Co3O4 (space group Fd-3m), neutral Li interstitial, 28-atom cell | DFT-PBEsol | maximum host-atom displacement Δr<sub>max</sub> 0.388 Å
Mg<sub>4</sub>Pt<sub>5</sub>Cu (space group P4/mmm), neutral B<sub>i</sub> defect, 40-atom simulation cell | DFT-r2SCAN | maximum host-atom displacement Δr<sub>max</sub> 0.349 Å
Hf<sub>3</sub>GeO<sub>8</sub> (space group P2/m), neutral H<sub>i</sub> defect, 24-atom simulation cell | DFT-r2SCAN | maximum host-atom displacement Δr<sub>max</sub> 0.191 Å
Fe<sub>2</sub>Ge<sub>3</sub> (space group P-4c2), neutral C<sub>i</sub> defect, 40-atom simulation cell | DFT-r2SCAN (remark: doubtful) | maximum host-atom displacement Δr<sub>max</sub> 0.513 Å